With r²SCAN+rVV10, we obtain for the reaction [C5H14NSi]* + Hf(NMe2)4 → NMe2* + [C5H14NSi]Hf(NMe2)3* (Hf(NMe2)4 = tetrakis(dimethylamido)hafnium) at a full inhibitor layer of (dimethylamino)trimethylsilane (bound by SiMe3(NMe2) → SiC5H14N* + ½ H2; 2.0 per nm²) on bare Mo(110) (1.54 nm² cell) a Bader net atomic charge of the reacting Mo at the saddle point of 0.26 e and a Bader net atomic charge of the reacting Hf at the saddle point of 2.39 e.